Computed values

Q: What does HISS give for a complex of a substitutional W impurity at the In site and the O self-interstitial (W_In–O_i) in monoclinic InGaZnO4 (IGZO) (P2/m, No. 10) (cations ordered, In site, first shell of 6 O with mean distance 2.19 Å, m_tot = 0 μB at q = +3 and 1 μB at q = +2, metastable (not lowest-energy) state at q = +3) (remark: a lower electronic state was found; one charge is never the lowest (negative U); such values missed their lab check)?
A: The relaxation energy (charge +3, from the geometry of charge +2) is 3.77 eV, the Huang Rhys factor (charge +3, from the geometry of charge +2) is 73, the effective phonon energy (charge +3, along the +3/+2 configuration coordinate) is 51 meV, the relaxation energy (charge +2, from the geometry of charge +3) is 1.18 eV, the Huang Rhys factor (charge +2, from the geometry of charge +3) is 28 and the effective phonon energy (charge +2, along the +3/+2 configuration coordinate) is 38 meV.